CoSrNO₂ (space group P4/mmm) / revPBE (remark: doubtful: it includes the strain energy of another functional's geometry) / heat of formation: -0.79 eV atom⁻¹
TaNbC2 (space group P-6), +2.25% uniaxial strain along [0001] / DFT-r2SCAN / near-Fermi-level density of states (DOS, window half-width ≈ 0.4 eV): 0.476 states/eV per atom